Q: What does HSE give for an In vacancy near the interface of Al2O3 on In0.5Ga0.5As(110) (2.6 Å into the In0.5Ga0.5As from interface 2, the lower (110) face of In0.5Ga0.5As against Al2O3, at a site bonded to 4 As) (remark: one site in one model; one charge is only metastable; includes a wider rearrangement of the stack; the defect moves or rebonds away from this site; not converged with the cell's size; an unsure charge correction; this method missed its lab check; includes rebonding)?
A: The vertical level above valence band of In0.5Ga0.5As (charge 0 to -1) is 0.94 eV, the relaxation energy after the vertical transition (charge 0 to -1) is 2.27 eV and the mass-weighted displacement ΔQ between the charge states (0/-1) is 32.5 amu^½ Å.